Computed values

Formula & Space group & System & Theory & Electron affinity χ of the lowest-energy surface calculated with HSE06 [eV] \\
\hline
AlInLuTl$_{3}$Cl$_{18}$(001) surface & P2$_{1}$2$_{1}$2 & - & HSE06, with the vacuum from r²SCAN+rVV10 & 6.76 \\
Cl$_{8}$LiO$_{4}$ScU$_{2}$ & P$\bar{1}$ & (001) surface plane & HSE06, with the vacuum from r²SCAN+rVV10 & 5.47 \\
AlCuF$_{6}$ & P2$_{1}$/c & (011) surface plane & HSE06, with the vacuum from r²SCAN+rVV10 & 8.95 \\
AsNbO$_{5}$ & P4/n & (001) surface plane & HSE06, with the vacuum from r²SCAN+rVV10 & 5.64 \\
CsZr2(AsO4)3 & R-3c & (01-12) surface & HSE06, with the vacuum from r²SCAN+rVV10 & 2.06 \\
B$_{2}$BiKO$_{6}$ & R$\bar{3}$ & (0001) surface plane & HSE06, with the vacuum from r²SCAN+rVV10 & 2.03 \\
As$_{3}$O$_{15}$Ta$_{2}$V & P2/c & (010) surface plane & HSE06, with the vacuum from r²SCAN+rVV10 & 6.92 \\
MoNi$_{2}$O$_{15}$V$_{4}$ & C2/m & (001) surface plane & HSE06, with the vacuum from r²SCAN+rVV10 & 6.33 \\